1. Ni4GeSi3 (Pmn21): DFT-PBEsol incompressibility 177 GPa
2. hexagonal Nb7C3N4 (P-6m2): DFT-HSE06 incompressibility 323 GPa
3. cubic antiperovskite Sr3SnO: DFT-PBEsol incompressibility 49 GPa
4. AsNF2 (Cmc21): r²SCAN+D3(BJ) incompressibility 16 GPa
5. monoclinic YPt2In (P2_1/m): PET-MAD-S 1.6 (machine-learned potential) incompressibility 114 GPa
6. trigonal Sr6Pt2Pd (P-31m): MACE-MPA-0 (machine-learned potential) incompressibility 26 GPa
7. Cs2PtI2Br2 (Pmm2): DFT-r2SCAN incompressibility 9 GPa
8. orthorhombic Zr2TiCo3Cu6 (Fmmm): DFT-r2SCAN incompressibility 169 GPa